Crystal & System & Functional & Remark & Energy change on moving the solute from a substitutional site in bulk Cu to the segregation site [eV] \\
\hline
Ru impurity at the Sigma 11 (113) symmetric tilt boundary about [1-10] in fcc Cu & segregation site: most open Cu, boundary area per solute atom = 0.85 nm² & r²SCAN & this method missed its lab check & 0.00 \\